Task: estimate the r2SCAN result for Mg on Sc's site next to interstitial H in cubic Sc2O3 (Ia-3) (in its lowest form at each charge) (remark: not checked against measurements).
Answer: minimum principal component of the elastic dipole tensor for q = 0 (positive = expansive) -2.9 eV, second-largest principal component of the elastic dipole tensor for charge state 0 (positive if the defect expands the lattice) 0.3 eV and elastic dipole tensor, max. principal value (q = 0, > 0 for expansion) 2.2 eV